LiLu2AuO2Te2 (P-4m2) | r²SCAN | mean electron effective mass 0.71 electron masses
cubic rubidium hexafluorozirconate (No. 225) | r²SCAN (remark: doubtful: two programs disagree under PBEsol) | mean electron effective mass 7.57 electron masses
cubic Sr₂CdTeO₆ (No. 225) | r²SCAN | mean electron effective mass 0.27 electron masses
monoclinic Sr₄Te₂Br₃Cl (No. 8) | r2SCAN+rVV10 (remark: doubtful) | mean electron effective mass 0.49 electron masses
rhombohedral K₃Ag₃Sb₂ (No. 166) | r²SCAN | mean electron effective mass 0.29 electron masses
monoclinic SrYAgSe₃ (No. 12) | WC | mean electron effective mass 0.39 electron masses
orthorhombic calcium pyroniobate (No. 36) | r2SCAN+rVV10 | mean electron effective mass 1.41 electron masses
monoclinic BaSrV₂O₇ (No. 5) | vdW-DF-C09 (remark: doubtful) | mean electron effective mass 2.45 electron masses
Al3PAs2 (I-4m2) | GGA-PBEsol (remark: doubtful) | mean electron effective mass 0.32 electron masses
Sr2HgAs2 (Cmc21) | r²SCAN | mean electron effective mass 0.10 electron masses
monoclinic scandium tantalate (No. 14) | r²SCAN | mean electron effective mass 0.69 electron masses
K5H4F (Immm) | HLE17 | mean electron effective mass 0.78 electron masses
monoclinic Cs₂KInI₄ (No. 10) | r²SCAN | mean electron effective mass 0.57 electron masses
Li2ZnBr3Cl (Cm) | GGA-PBEsol | mean electron effective mass 0.37 electron masses
monoclinic YInGaAlN₄ (No. 6) | r²SCAN | mean electron effective mass 0.22 electron masses
monoclinic Mg₃Cd₃HfO₈ (No. 12) | r2SCAN+D3(BJ) | mean electron effective mass 0.28 electron masses
monoclinic Li₂SnGeSe₄ (No. 8) | BEEF-vdW | mean electron effective mass 0.46 electron masses
Zn4P2IBr (I-4) | HLE17 | mean electron effective mass 0.22 electron masses
orthorhombic Al₂S₂Se (No. 44) | PBEsol+D3 | mean electron effective mass 0.40 electron masses
tetragonal RbKCa₂Sb₂ (No. 99) | HSE | mean electron effective mass 0.24 electron masses
cubic LiNbRhTl (No. 216) | HSE | mean electron effective mass 2.86 electron masses
rhombohedral SnGe₄Se₄Te (No. 160) | r²SCAN (remark: doubtful: the gap is so narrow that the bands may be inverted) | mean electron effective mass 0.24 electron masses
orthorhombic Ca₃SiF₂ (No. 63) | GGA-PBEsol (remark: doubtful) | mean electron effective mass 0.53 electron masses
trigonal In₃Al₃PAs₅ (No. 156) | WC | mean electron effective mass 0.06 electron masses